Compound, Symmetry, System, Theory, Remark, Result
NiPtCo, Imm2, "(010) facet, film 7.3 angstroms in thickness", PBE, -, density of states N(E) averaged over approximately EF ± 0.2 eV 1.397 states/eV per atom; spin polarisation of the electronic states near the Fermi level -75.33 %; maximum local spin moment 2.049 Bohr magnetons
TiMoN2, P-6m2, "(11-20) surface, 4.3 Å film", r2SCAN+rVV10, -, density of states N(E) averaged over approximately EF ± 0.2 eV 0.652 states/eV per atom
NbZrTa2HfC5, Imm2, "(010) facet, film 6.8 angstroms in thickness", PBEsol, -, density of states N(E) averaged over approximately EF ± 0.2 eV 0.217 states/eV per atom
titanium mononitride, -, "(001) facet, film 6.4 angstroms in thickness", LDA (VWN), -, density of states N(E) averaged over approximately EF ± 0.2 eV 0.411 states/eV per atom
CuZrSiAs, P4/nmm, -, PBEsol, -, density of states N(E) averaged over approximately EF ± 0.2 eV 0.187 states/eV per atom
Al4Ni, I4/m, "(001) facet, film 5.8 angstroms in thickness", revPBE, doubtful, density of states N(E) averaged over approximately EF ± 0.2 eV 0.484 states/eV per atom
ZrSi2, Cmcm, "(001) surface, 9.2 Å film", PBE, -, density of states N(E) averaged over approximately EF ± 0.2 eV 0.384 states/eV per atom
CaMnBi2, P4/nmm, "(100) surface, 4.5 Å film", r²SCAN, not the ground state, density of states N(E) averaged over approximately EF ± 0.2 eV 0.498 states/eV per atom; maximum local spin moment 3.954 Bohr magnetons
rock salt zirconium monocarbide, -, "(001) facet, film 4.7 angstroms in thickness", PBEsol, doubtful, density of states N(E) averaged over approximately EF ± 0.2 eV 0.109 states/eV per atom
WZrC2, P-6m2, "(11-20) facet, film 9.1 angstroms in thickness", AM05, -, density of states N(E) averaged over approximately EF ± 0.2 eV 0.590 states/eV per atom
TiTaGe2Si2, C2, -, PBEsol, -, density of states N(E) averaged over approximately EF ± 0.2 eV 0.281 states/eV per atom
WMo5, C2/m, -, r²SCAN, -, density of states N(E) averaged over approximately EF ± 0.2 eV 0.523 states/eV per atom
CdI2-type platinum diselenide, -, "2D slab, 4 layers thick", PBEsol, doubtful, density of states N(E) averaged over approximately EF ± 0.2 eV 0.208 states/eV per atom
rhombohedral Sb, R-3m, "(10-11) surface, 7.2 Å film", PBEsol, -, density of states N(E) averaged over approximately EF ± 0.2 eV 0.152 states/eV per atom
Co5Fe2, -, "(100)-oriented slab, t_film ≈ 8 Å, surface ∥ parent {310}_cubic, outermost Fe → Ti", PBE, doubtful, density of states N(E) averaged over approximately EF ± 0.2 eV 1.219 states/eV per atom; spin polarisation of the electronic states near the Fermi level -63.37 %; maximum local spin moment 2.429 Bohr magnetons
titanium monoselenide, -, "(100)-oriented slab, thickness ≈ 10 Å", PBEsol, -, density of states N(E) averaged over approximately EF ± 0.2 eV 0.805 states/eV per atom